Calculated properties

WTiC2 (P6_3/mmc), wavelength: 633, thickness: 10 / r²SCAN / chroma C* 9 / share of sunlight that a flat surface absorbs 47 % / transmittance of daylight through a film 10 nm thick 15 % / width of the hyperbolic range of photon energy 0.00 eV / contrast of the reflectance between polarisations at 633 nm 2 points
PdTe5 (P-3m1), wavelength: 532, thickness: 10 / GGA-PBEsol / chroma C* 1 / share of sunlight that a flat surface absorbs 16 % / share of daylight that a film 10 nm thick passes 20 % / width of the hyperbolic range of photon energy 0.00 eV
PdMo4Nb3 (Im-3m), wavelength: 633, thickness: 10 / r²SCAN / chroma C* 4 / share of sunlight that a flat surface absorbs 30 % / transmittance of daylight through a film 10 nm thick 18 % / width of the hyperbolic range of photon energy 0.00 eV / contrast of the reflectance between polarisations at 633 nm 0 points / mean absorption of a small sphere in water from 400 to 700 nm 11.1 μm² per μm³
AlB2-type ZrB2 (P6/mmm), wavelength: 633, thickness: 10 / GGA-PBEsol / chroma C* 5 / share of sunlight that a flat surface absorbs 45 % / share of daylight that a film 10 nm thick passes 21 % / width of the hyperbolic range of photon energy 0.00 eV
MoNbIn4S4 (Pm), wavelength: 633, thickness: 10 / r²SCAN / chroma C* 6 / share of sunlight that a flat surface absorbs 37 % / transmittance of daylight through a film 10 nm thick 38 % / width of the hyperbolic range of photon energy 0.73 eV / contrast of the reflectance between polarisations at 633 nm 7 points
Sn2In2Pd (P4bm), wavelength: 532, thickness: 10 / GGA-PBE / chroma C* 2 / share of sunlight that a flat surface absorbs 21 % / transmittance of daylight through a film 10 nm thick 18 % / width of the hyperbolic range of photon energy 0.00 eV / contrast of the reflectance between polarisations at 532 nm 7 points
Y2C (R-3m), wavelength: 633, thickness: 10 / GGA-PBEsol / chroma C* 10 / share of sunlight that a flat surface absorbs 59 % / transmittance of daylight through a film 10 nm thick 52 % / width of the hyperbolic range of photon energy 0.00 eV / contrast of the reflectance between polarisations at 633 nm 21 points / mean absorption of a small sphere in water from 400 to 700 nm 18.2 μm² per μm³
Ta2Ti (I4/mmm), wavelength: 633, thickness: 10 / GGA-PBE / chroma C* 6 / share of sunlight that a flat surface absorbs 34 % / share of daylight that a film 10 nm thick passes 35 % / width of the hyperbolic range of photon energy 0.00 eV
PdGe2 (Pnnm), wavelength: 633, thickness: 10 / GGA-PBEsol / chroma C* 3 / share of sunlight that a flat surface absorbs 40 % / transmittance of daylight through a film 10 nm thick 15 % / width of the hyperbolic range of photon energy 0.00 eV / contrast of the reflectance between polarisations at 633 nm 2 points / mean absorption of a small sphere in water from 400 to 700 nm 9.2 μm² per μm³
Y2NH2 (P-3m1), wavelength: 633, thickness: 10 / GGA-PBE / chroma C* 11 / share of sunlight that a flat surface absorbs 66 % / share of daylight that a film 10 nm thick passes 60 % / width of the hyperbolic range of photon energy 0.00 eV
SnZn4KAs2 (R-3m), wavelength: 633, thickness: 10 / GGA-PBEsol / chroma C* 5 / share of sunlight that a flat surface absorbs 55 % / transmittance of daylight through a film 10 nm thick 37 % / width of the hyperbolic range of photon energy 0.48 eV / contrast of the reflectance between polarisations at 633 nm 6 points
Zr2NbAu (P42/mmc), wavelength: 633, thickness: 10 / r²SCAN / chroma C* 3 / share of sunlight that a flat surface absorbs 32 % / transmittance of daylight through a film 10 nm thick 16 % / width of the hyperbolic range of photon energy 0.00 eV / contrast of the reflectance between polarisations at 633 nm 2 points / mean absorption of a small sphere in water from 400 to 700 nm 12.6 μm² per μm³
Tl3Y2O2 (I4/mmm), wavelength: 633, thickness: 10 / r2SCAN+rVV10 / chroma C* 7 / share of sunlight that a flat surface absorbs 37 % / transmittance of daylight through a film 10 nm thick 34 % / width of the hyperbolic range of photon energy 0.75 eV / contrast of the reflectance between polarisations at 633 nm 29 points
TiBCl (P-3m1), wavelength: 633, thickness: 10 / GGA-PBEsol / chroma C* 6 / share of sunlight that a flat surface absorbs 56 % / transmittance of daylight through a film 10 nm thick 46 % / width of the hyperbolic range of photon energy 0.24 eV / contrast of the reflectance between polarisations at 633 nm 10 points
Sn2SbTe (P4/mmm), wavelength: 633, thickness: 10 / GGA-PBEsol / chroma C* 1 / share of sunlight that a flat surface absorbs 21 % / share of daylight that a film 10 nm thick passes 13 % / width of the hyperbolic range of photon energy 0.00 eV
Ru6Sc2C (Fm-3m), wavelength: 633, thickness: 10 / r²SCAN / chroma C* 17 / share of sunlight that a flat surface absorbs 34 % / transmittance of daylight through a film 10 nm thick 18 % / width of the hyperbolic range of photon energy 0.00 eV / contrast of the reflectance between polarisations at 633 nm 0 points / mean absorption of a small sphere in water from 400 to 700 nm 13.2 μm² per μm³
Li2Mg2In (R-3m), wavelength: 300, thickness: 10 / r²SCAN / chroma C* 2 / share of sunlight that a flat surface absorbs 28 % / transmittance of daylight through a film 10 nm thick 16 % / width of the hyperbolic range of photon energy 0.00 eV / contrast of the reflectance between polarisations at 300 nm 1 points
Ca2PdIn (Fm-3m), wavelength: 633, thickness: 10 / GGA-PBE / chroma C* 11 / share of sunlight that a flat surface absorbs 34 % / transmittance of daylight through a film 10 nm thick 52 % / width of the hyperbolic range of photon energy 0.00 eV / contrast of the reflectance between polarisations at 633 nm 0 points
PdMg2Sb (Fm-3m), wavelength: 633, thickness: 10 / GGA-PBEsol / chroma C* 4 / share of sunlight that a flat surface absorbs 30 % / transmittance of daylight through a film 10 nm thick 22 % / width of the hyperbolic range of photon energy 0.00 eV / contrast of the reflectance between polarisations at 633 nm 0 points
Mg3Ge (Fm-3m), wavelength: 250, thickness: 10 / GGA-PBEsol / chroma C* 4 / share of sunlight that a flat surface absorbs 19 % / share of daylight that a film 10 nm thick passes 12 % / width of the hyperbolic range of photon energy 0.00 eV
Au7Cu2PtCoO2 (P3m1), wavelength: 633, thickness: 10 / r2SCAN+rVV10 / chroma C* 12 / share of sunlight that a flat surface absorbs 30 % / transmittance of daylight through a film 10 nm thick 44 % / width of the hyperbolic range of photon energy 0.20 eV / contrast of the reflectance between polarisations at 633 nm 9 points
WVP2 (Imm2), wavelength: 633, thickness: 10 / GGA-PBEsol / chroma C* 6 / share of sunlight that a flat surface absorbs 48 % / share of daylight that a film 10 nm thick passes 21 % / width of the hyperbolic range of photon energy 0.00 eV
Zr2B2C (R-3m), wavelength: 633, thickness: 10 / GGA-PBE / chroma C* 3 / share of sunlight that a flat surface absorbs 48 % / share of daylight that a film 10 nm thick passes 26 % / width of the hyperbolic range of photon energy 0.00 eV
In2CaTe (I4/mmm), wavelength: 633, thickness: 10 / GGA-PBEsol / chroma C* 15 / share of sunlight that a flat surface absorbs 37 % / transmittance of daylight through a film 10 nm thick 49 % / width of the hyperbolic range of photon energy 0.37 eV / contrast of the reflectance between polarisations at 633 nm 34 points
FeTh2Si3 (P6/mmm) / r²SCAN / chroma C* 3 / lightness L* 78 / redness a* 1 / yellowness b* 3 / least plasma energy over polarisations 1.23 eV / share of sunlight that a flat surface absorbs 45 %
Hg2Cd (I4/mmm), wavelength: 633, thickness: 10 / r²SCAN / chroma C* 4 / share of sunlight that a flat surface absorbs 20 % / transmittance of daylight through a film 10 nm thick 27 % / width of the hyperbolic range of photon energy 0.00 eV / contrast of the reflectance between polarisations at 633 nm 22 points
AlMg4B (P6/mmm), wavelength: 250, thickness: 10 / GGA-PBE / chroma C* 1 / share of sunlight that a flat surface absorbs 21 % / transmittance of daylight through a film 10 nm thick 23 % / width of the hyperbolic range of photon energy 0.00 eV / contrast of the reflectance between polarisations at 250 nm 4 points
Al3CdPd4 (Im-3m), wavelength: 633, thickness: 10 / GGA-PBEsol / chroma C* 32 / share of sunlight that a flat surface absorbs 28 % / transmittance of daylight through a film 10 nm thick 66 % / width of the hyperbolic range of photon energy 0.00 eV / contrast of the reflectance between polarisations at 633 nm 0 points
YCdSi (P-6m2), wavelength: 633, thickness: 10 / r²SCAN / chroma C* 6 / share of sunlight that a flat surface absorbs 52 % / transmittance of daylight through a film 10 nm thick 25 % / width of the hyperbolic range of photon energy 0.00 eV / contrast of the reflectance between polarisations at 633 nm 4 points
Al2GaPd2 (P-3m1), wavelength: 633, thickness: 10 / GGA-PBE / chroma C* 7 / share of sunlight that a flat surface absorbs 41 % / share of daylight that a film 10 nm thick passes 29 % / width of the hyperbolic range of photon energy 0.00 eV
GaAu2Li (Fm-3m), wavelength: 633, thickness: 10 / r²SCAN / chroma C* 14 / share of sunlight that a flat surface absorbs 21 % / share of daylight that a film 10 nm thick passes 36 % / width of the hyperbolic range of photon energy 0.00 eV
C15 V2Zr / r²SCAN / chroma C* 2 / lightness L* 83 / redness a* 1 / yellowness b* 1 / least plasma energy over polarisations 3.34 eV / share of sunlight that a flat surface absorbs 37 %